crystal, space group, case, method, remark, result
Ca2Rh2As, "P-1, No. 2", -, DFT-r2SCAN, -, unit cell dimension a 5.612 Å; b 5.613 Å; c-axis length 7.586 Å
Pt2Cu3, "Pm, No. 6", "neutral copper vacancy defect (VCu) (site 5 of 6), Cu-rich case, periodic cell with 30 atoms", DFT-HSE06, doubtful: it includes the strain energy of another functional's geometry, formation enthalpy 1.4 eV
Sc3Pt2Al, "Immm, No. 71", "(100) slab, 3.5 Å thick film", HISS+SOC, -, average DOS within approximately ±0.2 eV of the Fermi level 0.456 states/eV per atom
Ir2PtNiSi4, "Amm2, No. 38", -, N12, -, average DOS within approximately ±0.4 eV of the Fermi level 0.300 states/eV per atom
Cr2AgS4, "C2/m, No. 12", "(001) slab, 5.3 Å thick film", DFT-PBEsol, doubtful, magnetic moment 0.1 μB per atom
TiCo2Cu, "P4/mmm, No. 123", "neutral antisite cobalt on the titanium sublattice (CoTi), 32-atom cell, μ_i = μ_i(pure element)", MACE-MPA-0 (machine-learned potential), -, formation enthalpy 2.0 eV
CsAcSSe, "R3m, No. 160", -, DFT-r2SCAN, -, unit cell dimension a 4.523 Å; c-axis length 25.20 Å
HfPd14Al, "P4/mmm, No. 123", -, HSEsol, -, average DOS within approximately ±0.4 eV of the Fermi level 0.625 states/eV per atom
ordered Cd0.375Zn0.625Te, "Pmm2, No. 25", -, DFT-r2SCAN, -, unit cell dimension a 4.445 Å; b 8.904 Å; c-axis length 12.54 Å
Nb8Rh, "I4/mmm, No. 139", "(110) slab, 13.7 Å thick film", DFT-HSE06, doubtful: it includes the strain energy of another functional's geometry, surface energy γ 2.6 J m-2
ditantalum silicide (Ta2Si), "I4/mcm, No. 140", "substitutional titanium impurity at the silicon site (TiSi), 1 of 8 replaced", DFT-r2SCAN, -, unit cell dimension a 6.204 Å; c-axis length 5.083 Å; average bond length at the dopant site (10 nearest neighbors) 2.652 Å; relative variation of the volume per atom 1.829 %
WSSe, "Pm, No. 6", "two-dimensional structure, thickness of 4 layers", r2SCAN+D3(BJ), -, nearest-neighbor distance averaged over all atoms 2.443 Å; thickness t measured between outermost atomic centres 22.61 Å; avg. interlayer spacing 6.415 Å
Zr3TaTe8, "R-3m, No. 166", "neutral tellurium vacancy defect (VTe) (next to 3 Zr), cell size N_atoms = 24", r2SCAN+D3(BJ), -, average DOS within approximately ±0.4 eV of the Fermi level 0.528 states/eV per atom
MnAs2F12, P-1, -, DFT-HSE06, -, calculated energy band gap 5.1 eV
RbSnCl3, R-3, "neutral Sn-on-Cl antisite, 30-atom cell, from the pure elements", MACE-MPA-0+D3(BJ) (machine-learned potential), -, formation enthalpy 4.4 eV
Cd3SSeTe, "Imm2, No. 44", "(100) slab, 6.5 Å thick film", DFT-r2SCAN, -, surface energy γ 0.4 J m-2
Rb2HgO2, "I4/mmm, No. 139", "(110) slab, 11.6 Å thick film", HSE12s+SOC, -, VBM depth below vacuum 4.8 eV
Li3YAs2, "P-3m1, No. 164", -, vdW-DF3-opt2, doubtful: it includes the strain energy of another functional's geometry, ΔE_f -1.1 eV/atom
AuAgF5, C2/c, "Cd substituting for Ag, 1 in 4", MS-B86bl, -, total spin magnetic moment of the cell 1 Bohr magnetons; maximum spin magnetic moment on a single atom 0.487 Bohr magnetons
SrRh2P2, P3221, "Ru substituting for Rh (site 2 of 2), 1 in 12", DFT-HSE06, -, calculated maximum gap around the Fermi energy 0.434 eV; calculated HOMO-LUMO gap 0.000 eV
FrSnBr3, "Pm-3m, No. 221", "substitutional aluminum impurity at the tin site (AlSn), 25% Al substitution", DFT-HSE06, doubtful, calculated maximum gap around the Fermi energy 0.643 eV; total spin magnetic moment of the cell 0.500 Bohr magnetons; maximum spin magnetic moment on a single atom 0.111 Bohr magnetons
marcasite-type NiSe2, Pnnm, "(001) surface, 3.6 Å film", DFT (LDA), -, electron work function 4.8 eV
PdPt3Cu2Al2, Fmm2, -, PET-OMAD-S (machine-learned potential), -, V/N 14 Å3/atom
Ba2Pd6SnSb, "C2/m, No. 12", -, DFT-HSE06, -, average DOS within approximately ±0.4 eV of the Fermi level 0.343 states/eV per atom
Mg2ZnS2Se, "Cmc2_1, No. 36", "(110) slab, 18.0 Å thick film", vdW-DF-cx, doubtful: it includes the strain energy of another functional's geometry, surface energy γ 0.6 J m-2
diindium trisulfide (In2S3), "Cm, No. 8", "two-dimensional structure, 1-layer-thick film", mTASK, doubtful, electron effective mass m* 0.40 m₀
Co2CuAl2, "R-3m, No. 166", "substitutional gallium impurity at the cobalt site (GaCo), 1 of 14 replaced", DFT-PBEsol, -, substitution energy -0.6 eV
In4ClI3, Cmmm, "neutral Cl vacancy, 32-atom cell, from the pure elements", r2SCAN+rVV10, doubtful: the cell's symmetry or starting geometry may have kept it from a lower structure, formation enthalpy 3.0 eV
HfLi3AuHg, "P3m1, No. 156", -, DFT-PBEsol, -, V/N 18 Å3/atom
Mg2ZnGa9, "P4/mmm, No. 123", "substitutional tin impurity at the gallium site (SnGa) (site 3 of 4), 1 of 18 replaced", MS-B86bl, -, average DOS within approximately ±0.4 eV of the Fermi level 0.345 states/eV per atom
TiWCN, "P3, No. 143", "substitutional niobium impurity at the titanium site (NbTi) (site 3 of 3), 1 of 9 replaced", r2SCAN+rVV10, -, substitution energy 0.2 eV
YInSe3, "R3c, No. 161", -, DFT-r2SCAN, -, calculated maximum gap around the Fermi energy 1.428 eV; calculated HOMO-LUMO gap 1.428 eV